Computed values

formula	symmetry	case	functional	remark	result
Co₂Pd₃CuZn₆	P3̄m1	-	PBEsol	-	formation energy -0.26 eV per atom
Al₄Ge₃	R3̄m	-	r2SCAN	-	crystallographic density Dx 3.54 g/cm³; decomposition energy (negative if stable) 84 meV per atom; energy of cohesion 3.63 eV per atom; N(EF) 0.19 per eV per atom
LaRh	Cmcm	-	r2SCAN	-	crystallographic density Dx 8.50 g/cm³; energy of cohesion 5.45 eV per atom; N(EF) 0.342 per eV per atom
Mo₃Ag₂Si₅	Cccm	-	r2SCAN	-	crystallographic density Dx 6.43 g/cm³; decomposition energy (negative if stable) 580 meV per atom; energy of cohesion 4.39 eV per atom; N(EF) 0.51 per eV per atom
LaSc₂NbS₆	Cm	-	r²SCAN+rVV10	-	formation energy -2.04 eV per atom
CdGa2ZrO6	C2/c	-	r2SCAN	-	magnetic moment 0.00 Bohr magnetons per atom
MnFe₄N₅	I4̄	-	r2SCAN	-	crystallographic density Dx 5.32 g/cm³; energy of cohesion 4.78 eV per atom; N(EF) 0.271 per eV per atom
NiPd	R-3m	double counting: fixed, kelvin: 600	PBEsol+DMFT at 600 K with a fixed double counting, paramagnetic	-	energy gap from paramagnetic DMFT 0.0 eV; m*/m_band (DMFT) 2.60; Sommerfeld coefficient γ per formula unit from DMFT 36.9 mJ/(mol K²); DMFT long-time local moment along one axis in the paramagnetic state, maximum over sites 0.60 Bohr magnetons; highest DMFT-calculated instantaneous local moment along the quantization axis 1.06 Bohr magnetons
CsSiNH4F14	P1	-	r2SCAN	-	volume 13.7 Å^3/atom
BiTa₂S₇	Pm	-	r²SCAN+rVV10	-	magnetic moment 0.01 Bohr magnetons per atom
LiCuP₂N₄	I4̄	-	r2SCAN	-	incompressibility 184 GPa
CuHfO₃	P6₃mc	-	r²SCAN+U	-	formation energy -2.48 eV per atom
FeB-type titanium monosilicide	-	(110) facet	r2SCAN	-	electron work function 4.06 eV
BaIn₂RuO₆	P1̄	-	r2SCAN	-	crystallographic density Dx 6.98 g/cm³; decomposition energy (negative if stable) 81 meV per atom; energy of cohesion 4.89 eV per atom
NiMnIn2O6	P21/c	-	r²SCAN+U	-	magnetic moment 0.50 Bohr magnetons per atom
Ti₄Si	R3̄m	-	r2SCAN	-	magnetic moment 0.00 Bohr magnetons per atom
InGeO	R-3m	-	r2SCAN	-	formation energy -0.68 eV per atom
BaYGe₂	Cmcm	-	r2SCAN	-	crystallographic density Dx 5.48 g/cm³; decomposition energy (negative if stable) 38 meV per atom; energy of cohesion 4.29 eV per atom; N(EF) 0.35 per eV per atom
Mo₂CrB₂	P4/mbm	-	PBEsol	-	formation energy -0.50 eV per atom
Sc₇Pd₃H₈	P4/mmm	-	r2SCAN	-	volume 11.9 Å^3/atom
MgAlVO₄	Imma	-	r2SCAN	-	volume 10.1 Å^3/atom
Co₂B₆O₉ClF₂(NO₃)	P3	-	r²SCAN+U+rVV10	the magnetic order is undecided	magnetic moment 0.25 Bohr magnetons per atom
Mn₂Fe₃Co₇Ga₂	R3̄m	-	r2SCAN	-	modulus of rigidity 113 GPa; Young's modulus E 284 GPa
Ni₁₀Co₇Fe₆Si₇O₄₀	P1	-	r2SCAN	-	volume 9.8 Å^3/atom